Calculated properties

| compound | symmetry | case | functional | calculated bandgap energy [eV] |
|---|---|---|---|---|
| RbCuFCl<sub>2</sub> | I4/mcm | - | r2SCAN+D4 | 0.0 |
| YTiPd<sub>6</sub> | Pmm2 | - | GGA-PBEsol | 0.0 |
| (110)-oriented TiTa<sub>2</sub>NbC<sub>4</sub> surface | P4/mmm | d<sub>slab</sub> = 4.4 Å | HSE | 0.0 |
| Ir2RhAl8 | Immm | (001) surface, 17.1 Å film | HSE | 0.0 |
| Ni4Cu | I4/m | (110) surface, 3.9 Å film | HSE | 0.0 |
| Ca3ScNBiSb | C2/c | - | HSE | 0.4 |
| (010)-oriented ordered In<sub>0.5</sub>Ga<sub>0.5</sub>S surface | P2<sub>1</sub>/m | d<sub>slab</sub> = 9.2 Å | HSE | 1.9 |
| CaAuGa | C2/m | (110) surface, 7.8 Å film | SCAN+rVV10 | 0.0 |
| KInSe | Cmcm | - | HSE | 0.6 |
| Cd3Zn2Se2Te3 | Imm2 | (100) surface, 8.7 Å film | MS-B86bl | 1.5 |
| Sc<sub>4</sub>Pd<sub>2</sub>Ag | - | (0001)-oriented film, roughly 15 angstroms thick, using the ordered phase's crystallographic axes | HSE | 0.0 |
| (010)-oriented Ga<sub>2</sub>AlNAs<sub>2</sub> surface | Cm | d<sub>slab</sub> = 5.6 Å | HISS | 1.6 |
| ScAsSe | Pnma | (001) surface, 9.0 Å film | HISS | 0.8 |
| (100)-oriented Sc<sub>3</sub>Ir<sub>2</sub>Cu surface | Cmmm | d<sub>slab</sub> = 4.6 Å | DFT-LDA | 0.0 |
| (110)-oriented NbIr<sub>4</sub>Al<sub>5</sub> surface | P4/mmm | d<sub>slab</sub> = 4.2 Å | HSE | 0.0 |
| (11-20)-oriented La<sub>2</sub>AgIn<sub>3</sub> surface | P3m1 | d<sub>slab</sub> = 7.3 Å | r²SCAN | 0.0 |